amorphous oxide of In and Ga in the atomic ratio 1:5, O atom (neighbours Ga at 1.89 Å (which has 5 O), Ga at 1.95 Å (6 O), Ga at 2.02 Å (5 O)), defect-free, quenched sample 8 / r²SCAN (remark: not checked against measurements; a learned potential made the glass) / O 1s XPS binding energy shift (initial-state approximation) referenced to the mean of all O sites in the defect-free film: -0.09 eV